At the r²SCAN+rVV10 level, the reaction SiH3* → SiH2* + H* (decomposition of an adsorbed fragment; the group's H moves to a surface Si atom that is two bonds from its site) at the two atoms of one dimer (Si-SiH3 and Si-H) on otherwise clean Si(001)-2x1 strained in plane by +3.0% (2.51 nm² surface cell) (remark: a bare dimer is flat rather than buckled in some state; on this stretched face a flat dimer may be lower) shows a d(H–Si) at the TS (bond formed) of 1.63 Å, a d(Si–H) at the TS (bond cleaved) of 2.03 Å and a lower limit of the transition-state imaginary frequency of 836 cm^-1.